Calculated properties

Mn2ZnCoGe2 [P-6m2] was studied in r2SCAN (remark: doubtful: it includes the strain energy of another functional's geometry), where its enthalpy of formation equals 0.01 eV per atom.
Within rev-vdW-DF2, PbHgSSe [R3m] is found to have an enthalpy of formation of -0.22 eV per atom.